Computed values

DyTi2Ga4(112) surface in I4/mmm, No. 139 by r²SCAN => specific surface energy 1.47 J m-2
pyrochlore lanthanum hafnium oxide(110) surface by r²SCAN => specific surface energy 1.42 J m-2
P in C2/m, (20-1) surface by r²SCAN+rVV10 (remark: perhaps lowered by a distortion) => specific surface energy 0.14 J m-2
Na4Mn2O5 in Fddd, (103) surface by r²SCAN => specific surface energy 0.72 J m-2
CrB-type tantalum monoboride(010) surface by GGA-PBEsol => specific surface energy 3.65 J m-2
discandium carbide (Sc2C) in P-3m1, No. 164, (0001) facet by r²SCAN => specific surface energy 0.97 J m-2
GeI3(011) surface in Pnma, No. 62 by r²SCAN+rVV10 => specific surface energy 0.12 J m-2
wollastonite (calcium metasilicate) in P-1, No. 2, (001) facet by r²SCAN => specific surface energy 0.78 J m-2
K3I2Br in P-3m1, (10-12) surface by r²SCAN => specific surface energy 0.11 J m-2
NaCuS2(100) surface in Pnnm, No. 58 by r²SCAN+rVV10 => specific surface energy 0.49 J m-2
HgZnS2(11-20) surface in R3m, No. 160 by r²SCAN => specific surface energy 0.29 J m-2
silver tetrathiophosphate (Ag3PS4) in I-42m, No. 121, (112) facet by r²SCAN => specific surface energy 0.33 J m-2
MgZn3O4(110) surface in Pm-3m, No. 221 by r²SCAN => specific surface energy 1.43 J m-2
CaIr3Si2(010) surface in Imma, No. 74 by r²SCAN => specific surface energy 2.04 J m-2
LiSi2P3 in Cc, (010) surface by r²SCAN => specific surface energy 0.81 J m-2
Ca3LaSb3(301) surface in P213, No. 198 by r²SCAN+rVV10 => specific surface energy 0.90 J m-2